Computed values

Calculations on a surface O atom (bonded to 3 La, and to Zr of the adsorbate; 0.4 Å below the adsorbate-free surface's top heavy atom) beside the adsorbed product of the step O-Zr(C5H5)(NMe2)2* + H2O → O-Zr(C5H5)(NMe2)(OH)* + HNMe2 (earlier: ZrCp(NMe2)3 binds at O-H and loses NMe2 as HNMe2) on hydroxylated hexagonal La2O3(0001), with 10.0 OH per nm² (coverage 0.83 per nm²) with r²SCAN on r²SCAN+rVV10 geometries (remark: one of several forms of this termination; the surface is metastable, as it has a lower form; the product may have lower forms; a little less sure, as it converged slowly) yield a Bader charge of O (with the core hole, counting its charge) of -0.80 e. With DFT (r2SCAN), we obtain for the La_Hf-V_O complex in m-HfO₂ (q = -1, 3-fold coordinated O site, host O–Hf bond lengths 2.04–2.14 Å) (remark: the vacancy's electrons may be shared out unevenly) a Bader charge of O (one atom 4.9 Å from the defect's centre) of -1.29 e. Calculations on a surface O atom (bonded to Si, and to Mn of the adsorbate; accepting an H bond from O; 0.4 Å below the adsorbate-free surface's top heavy atom) beside the adsorbed product of the step O-H* + MnCp2 → O-Mn(C5H5)* + CpH on α-cristobalite SiO2(101) with 4.9 single silanols per nm² (coverage 0.61 per nm²) with r²SCAN on r²SCAN+rVV10 geometries (remark: the product may have lower forms) yield a Bader charge of O (ground state) of -1.52 e and a Bader charge of O (with the core hole, counting its charge) of -0.87 e. With DFT (r2SCAN), we obtain for Ge on Zr's site next to La on Zr's site in monoclinic ZrO2 [P21/c] (charge -1, atom: O with 3 Zr at 2.03 to 2.10 Å, 3.0 Å from the defect) a Bader charge of O (ground state) of -1.29 e and a change in the Bader charge of O (from the perfect crystal) of 0.07 e.